DFT results

With r2SCAN+rVV10, we obtain for a surface O atom (bonded to H and Hf, and to W of the adsorbate; donating an H bond to O; 0.1 Å above the adsorbate-free surface's top heavy atom) beside intact adsorbed WF6 on OH-terminated m-HfO2(-111) (terminal OH: 2.3 nm⁻², bridging OH: 2.3 nm⁻²) (adsorbed at a surface density of 0.76 × 10¹⁴ per cm²) an O–H bond length of 0.98 angstrom, an O–Hf bond length of 2.29 angstrom, an O(surface)-W(adsorbate) bond distance of 1.95 angstrom and a H···O hydrogen-bond length (as donor) of 1.82 angstrom.

With r2SCAN+rVV10 with PBEsol's Born charges and ε∞, we obtain for perovskite-type CaTiO3 with 2 Ga on the Ti sublattice and 1 vacancy on the O sublattice per 8 formula units (lowest-energy config. found, stress = 0, SG Pm, pseudocubic a ≤ b ≤ c, single domain, 0 K, const. strain) (remark: this method missed its lab check; the cell is polar, so this may be a frozen ferroelectric's response; r2SCAN+rVV10 overestimates undoped CaTiO3's permittivity) an effective dielectric constant along the c axis over a ±1 MV/cm field range of 128, an induced polarization ΔP_c (E ∥ c, 1 MV/cm) of 11.24 μC/cm² and a volumetric capacitive energy density at 1 MV cm⁻¹ along c of 4.65 J/cm³.

Calculations on the reaction Ni(Me-amd)2* → Ni(Me-amd)* + Me-amd* on Si-terminated NiSi2(111) (Me-amd: N,N'-dimethylacetamidinate) with harmonic transition-state theory on RPBE//rev-vdW-DF2 yield a log10 of the forward rate constant in s⁻¹ at 200 °C of 8.1, a log10 of the forward rate constant in s⁻¹ at 300 °C of 9.0, a log10 of the forward rate constant in s⁻¹ at 400 °C of 9.6, a lg(k_rev/s⁻¹) at 300 °C, site-normalised, unit coverages of -1.9 and a log10 of the reactive uptake coefficient per gas-surface collision at T = 300 °C of 0.0.

With DD-PBE0 on HSE06 geometries, we obtain for a F interstitial defect adjacent to a substitutional F impurity at the O site in bixbyite In2O3 (Ia-3) (q = +1, S = 1/2, approximately C1 symmetry) a total fluorine spin population of 0.03 electrons, a total indium spin population of -0.03 electrons and a total oxygen spin population of 1.00 electrons.

With transition-state theory on HSE06-D3(BJ)//r2SCAN+rVV10, we obtain for the reaction Si-H* + Ru(PhEt)(Et-chd) → Si-Ru(PhEt)(Et-chd·H)* (Ru(PhEt)(Et-chd) = (1-ethyl-1,4-cyclohexadiene)(ethylbenzene)ruthenium) on Si(100)-(2×1), with one H on each dimer atom (1.18 nm² cell, gas at 10 Pa) (remark: r2SCAN+rVV10 missed its lab check on sticking probabilities; a lower path may exist; crowded by its periodic images; with estimated vibrations) a log k (base 10, k in s⁻¹) for the surface reaction from the adsorbed state at 250 °C of -2.2.

With HSE06, we obtain for Mo on Zn's site in wurtzite ZnO (P63mc) (in its lowest form at each charge) (remark: not checked against measurements) an algebraically smallest eigenvalue of P_ij, the elastic dipole tensor, in the +2 charge state with E_F at the valence-band edge (positive if the crystal expands) of 6.8 eV, an intermediate principal value of the force dipole tensor (elastic dipole, positive for dilation of the crystal) in the +2 charge state, E_F at the valence band top of 12.7 eV and a P_1 in the +2 charge state for E_F = E_v (elastic dipole principal values ordered P_1 ≥ P_2 ≥ P_3, positive for dilatation of the crystal) of 12.7 eV.

Calculations on a vacancy on the O sublattice adjacent to a substitutional C impurity at the N site in sinoite (Si2N2O) (charge +2, spin 1/2, about C1 symmetry, nucleus: Si with 1 O at 1.62 Å, 2 N at 1.71 to 1.75 Å and 1 C at 1.80 Å, 1.8 Å from the atom with the most spin) with PBEsol on HSE06 geometries yield a Voronoi spin population of the atom of 0.017 electrons.

With PBEsol at r2SCAN's lattice, we obtain for a substitutional Ti impurity at the Zr site adjacent to a substitutional C impurity at the O site in monoclinic ZrO2 (P21/c) (charge -2, at a 4-fold site of O, C1 symmetry, local vibrational mode: the only one, mainly a stretch of Ti-C) (remark: its lab check passed, but had no case like this; the structure may be metastable in r2SCAN) a harmonic vibrational frequency of 839 cm⁻¹.

With B2GP-PLYP-D3(BJ)//ωB97X-D3(BJ), we obtain for the gas-phase dissociative electron attachment e⁻ + Si(OMe)3(OPh) → Si(OMe)2(OPh) + OCH3⁻ (remark: not checked against measurements) a 0 K thermochemical limit for the reaction of 3.82 eV.

With rev-vdW-DF2, we obtain for the reaction CH3CHO* → CH3CO* + H* on Si-terminated CoSi2(111) (remark: this method missed its lab check) a forward activation barrier from the adsorbed reactant of 0.66 eV and an E_a,app (from the gas-phase reactant) of -0.40 eV.

With r²SCAN, we obtain for an In atom (bonded to 5 O; 3.90 Å from the defect) at interstitial H (charge +1; as a hydroxyl; nearest metals Zn at 2.5 Å, In at 2.8 Å, In at 2.8 Å, Ga at 3.0 Å and In at 3.1 Å) in amorphous InGaZnO4 (cooled at 270 K/ps) (remark: not checked against measurements; a learned potential made the glass; without the cell's charged background, about 0.2 eV higher per unit of positive charge; with the core hole its sign may differ) an initial-state In 1s core-level binding energy shift relative to the In average in the defect-free film of 0.32 eV and an In 1s binding energy shift in the initial-state approximation, relative to the same atom without the defect of 0.03 eV.

Calculations on a surface W atom (bonded to 10 W, and to C and S of the adsorbate; level with the adsorbate-free surface's top heavy atom) beside reacted PhSH (split into C6H5S (on W) and H (on W)) on bare W(110) (coverage 0.88 per nm²) with PBEsol ΔSCF on r2SCAN+rVV10 geometries (remark: its lab check passed, but had no case like this; other products may be lower) yield a binding energy of the W 4f7/2 photoemission line (zero at the Fermi level, calibrated using one measured line) of 31.46 eV and a ΔE_B(W 4f7/2) relative to the substrate line of 0.07 eV.

With r2SCAN+rVV10, we obtain for tetragonal (P42/nmc) HfO2 with C on 6.25% of the cation sites (stress-free, one quasi-random Hf30C2O64 cell) (remark: the tetragonal cell is distorted, and is tetragonal only on average) a CN_eff(C) of 3.0, an average bond length of C of 1.291 angstrom, a CN_eff(Hf) of 6.4, an average bond length of Hf of 2.120 angstrom, a CN_eff(O) of 3.1 and an average bond length of O of 2.042 angstrom.

With transition-state theory on rev-vdW-DF2//r2SCAN+rVV10, we obtain for the reaction O-H* + Ru(tmm)(CO)3 → O-Ru(CO)3(tmm·H)* (Ru(tmm)(CO)3 = tricarbonyl(trimethylenemethane)ruthenium) at a full inhibitor layer of ethanol (bound by EtOH + OH* → C2H5O* + H2O; 5.4 per nm²) on non-crystalline Al2O3 with 7.2 surface OH groups per square nanometer (surface cell area 1.11 nm², p = 10 Pa) (remark: not checked against measurements; from a constrained structure, not a true saddle; one patch of a glass that a learned potential made; the final products' energy is unknown; the slab has a lower form; with estimated vibrations) a log10 of the site-normalized net reaction rate in s⁻¹ at 150 °C, with competing channels neglected of -52.4, a log10 of the site-normalized net reaction rate in s⁻¹ at 250 °C, with competing channels neglected of -42.7 and a log10 of the site-normalized net reaction rate in s⁻¹ at 350 °C, with competing channels neglected of -36.1.

With CCSD(T)//ωB97X-D3(BJ), we obtain for the gas-phase dissociative ionization e⁻ + ZnMe(O2CH) → ZnMe + O2CH⁺ (rearranged) + 2 e⁻ (remark: not checked against measurements) a 0 K thermochemical limit for the reaction of 12.35 eV.

Calculations on decomposition of adsorbed SiH3SiH2 to adsorbed SiH3 and adsorbed SiH2 on the Mo(110) surface with harmonic transition-state theory on r2SCAN+rVV10//rev-vdW-DF2 (remark: the same calculation in rev-vdW-DF2 missed its lab check on barriers; the saddle is mainly another motion than the bond's breaking; further bonds break past the saddle) yield a log10 of the forward rate constant in s⁻¹ at 200 °C of 9.3, a log10 of the forward rate constant in s⁻¹ at 300 °C of 9.8, a log10 of the forward rate constant in s⁻¹ at 400 °C of 10.1 and a lg(k_rev/s⁻¹) at 300 °C, site-normalised, unit coverages of -6.9.